Simulation summary

Compound & Space group & System & Functional & Remark & Result \\
\hline
monoclinic HfO2 & - & In_Hf-Li_i associate & HSE06 & - & pairing energy (positive means attraction) for In_Hf^× + Li_i^• -> (In_Hf–Li_i)^• 0.26 eV; pairing energy (positive means attraction) for In_Hf′ + Li_i^• -> (In_Hf–Li_i)^× 0.52 eV \\
Cu2InAlTe4 & I-42m & interstitial H & r²SCAN+rVV10 with HSE06 band edges & - & ε(1+/1−) − Ev 0.52 eV; Ec − ε(1+/1−) 0.67 eV \\
CaB4S7 & Pmn21 & Be_B, 4b lattice site, (x, y, z) = (0.25, 0.17, 0.39), growth limit where this defect forms most easily & r²SCAN with HSE06 band edges & further charges may be stable & defect formation energy at the valence band maximum (q = +1) 1.24 eV; defect formation energy at the valence band maximum (q = 0) 1.22 eV; defect formation energy at the valence band maximum (q = -1) 1.86 eV \\
perovskite CaHfS3 & - & Mn_Hf & HSE06 & - & acceptor ionization energy (0/1−) 0.36 eV; Ec − ε(0/1−) 1.98 eV; ε(1−/2−) − Ev 0.71 eV; Ec − ε(1−/2−) 1.63 eV \\
MgO & - & Li_Mg & DD-RSH-CAM & further charges may be stable & PL FWHM (300 K, electron capture, initial charge 0) 0.81 eV \\
ordered ZnSe0.875S0.125 (1 1 0) & F-43m & Zn4Se3S termination above Zn4Se4, from the bulk band edges & r²SCAN & - & VBM depth below vacuum 5.95 eV \\
InGa2As3 & Cc & Va_Ga, Wyckoff position 4a (0.5, 0.25, -0.0) & HSE06 & - & ε(1+/3−) − Ev 0.73 eV; Ec − ε(1+/3−) 0.28 eV \\
PdGeS3 & C2/m & N on S's site, site 4i at 0.13 0 0.97, in the growth that favours it most & r²SCAN+rVV10 with HSE06 band edges & - & defect formation energy at mid-gap 3.05 eV \\